Calculated properties

Within HSE06, Hf₄C (space group Pm3̄m) is found to have a mean density of states in a window of roughly ±0.4 eV centred on EF of 0.949 states/eV per atom. ordered IrSnSe₀.₅S₀.₅ (space group P1̄) (superlattice with 4/4 periodicity) was studied in PBEsol, where its directionally averaged hole effective mass (harmonic mean) equals 0.352 m_0. When MoC (phase not stated) is measured, the formation enthalpy is -2 kcal/mol, or -0.0434 eV/atom (298 K). γ'-MoC (space group P6₃/mmc) was studied in rSCAN (remark: doubtful: it includes the strain energy of another functional's geometry), where its ΔHf equals -0.12 eV atom⁻¹. Within LDA, MgAsP (space group I2₁2₁2₁) (superlattice with 1/1 periodicity) is found to have a bulk modulus B of 42 GPa. Mg₂SrAsP (space group Cmmm) (superlattice with 1/1 periodicity) was studied in PBEsol, where its ΔHf equals -0.84 eV atom⁻¹. Within LDA, TiAg (space group Pmma) (remark: doubtful: the result may owe much to the strain of another method's geometry) is found to have a largest on-site spin moment of 0.650 μB. Re₂VNbB₄ (space group Amm2) was studied in r2SCAN, where its calculated band gap Eg equals 0.00 eV. Co₂Ru₃Os₃Sc₄ (space group R3̄m) (superlattice with 1/1 periodicity) was studied in HSE06 (remark: doubtful: the cells may be in different spin or electronic states, so their differences needn't come from the stated change), where its magnetization M equals 0.16 μB per atom.